Calculated properties

hexagonal WRu3 in P6_3/mmc was studied in r2SCAN, where its resistivity × MFP, worst axis equals 9.66 ×10⁻¹⁶ Ω m².